DFT results

- Sc3TiN3 (scandium titanium nitride) (Cm, monoclinic): r2SCAN formation energy -1.81 eV/atom
- Fe2NiPd (P4/mmm): phonons alone in PBEsol, with the spins held in order, at 300 K phonon-limited resistivity at 300 K 2.75 μΩ cm, phonon-limited mean free path of electrons at 300 K 55.4 nm
- K6AlAs2 (potassium aluminum arsenide) (Ibam, orthorhombic): r2SCAN density 1.56 g/cm³, energy above competing phases 46 meV/atom, cohesive energy 2.01 eV/atom, states at Fermi level 0.26 per eV per atom
- Cd3Li2GeTe3Se2S (Cm, monoclinic): r2SCAN+rVV10 bulk modulus 30 GPa
- Na3SnCl7 (sodium tin chloride) (Cm, monoclinic): r2SCAN+rVV10 magnetic moment 0.00 μB/atom
- Nb3N4 (niobium nitride) (Pm-3m, cubic): r2SCAN shear modulus 193 GPa, Young's modulus 480 GPa
- Zr3ON (R-3, rhombohedral): r2SCAN density 6.99 g/cm³, energy above competing phases 38 meV/atom, cohesive energy 6.89 eV/atom, states at Fermi level 0.50 per eV per atom
- La2Ba3Ge2Se4 (R-3m, rhombohedral): r2SCAN+rVV10, for the best-conducting or the mean polarisation (remark: above a zero of ε1 at 1.34 eV that is too damped to count) energy of the lowest plasmon for the best-conducting or the mean polarisation 11.54 eV
- IrPTe (P213, cubic), temperature: 600, bands: hse06, doping: 21: Boltzmann transport at a constant relaxation time (r2SCAN's bands fitted to HSE06's, with spin-orbit coupling) Seebeck coefficient with 10²¹ holes per cm³ at 600 K from the bands alone 87 μV/K, conductivity mass with 10²¹ holes per cm³ at 600 K 0.57 mₑ, complexity factor with 10²¹ holes per cm³ at 600 K 4.5, peak power factor with holes at 600 K for 10 fs 46.2 μW/(cm K²), peak power factor with holes at 600 K for 10 fs along the best axis 46.2 μW/(cm K²), ratio of the best axis's peak power factor with holes at 600 K to the worst axis's at that doping 1.0
- AlGaZnGeN4(001) surface (I-4, tetragonal): r2SCAN (remark: may be polar) surface energy 2.78 J/m2
- Ti2Cu2Be15 intermetallic (R-3m, rhombohedral): r2SCAN magnetic moment 0.00 μB/atom
- PdBaP2O7 (Pnma, orthorhombic): r2SCAN+rVV10 formation energy -2.40 eV/atom
- beta-copper(II) orthovanadate: r2SCAN+U shear modulus 46 GPa, Young's modulus 116 GPa
- chromium(III) vanadate (Pnc2, orthorhombic): r2SCAN+U with independent particles and r2SCAN+U's gap spread of the onset of absorption between polarisations 0.13 eV, electronic permittivity by independent particles 9.04, absorption coefficient at 589 nm 18.12 per μm, limiting solar efficiency of a film 50 nm thick 14.0 %
- YbCo2Al9 intermetallic (P6/mmm, hexagonal), (10-11) surface, no spin: r2SCAN work function 3.95 eV
- Zr2BeBC2 (R-3m): r2SCAN density 5.75 g/cm³, cohesive energy 6.88 eV/atom, states at Fermi level 0.195 per eV per atom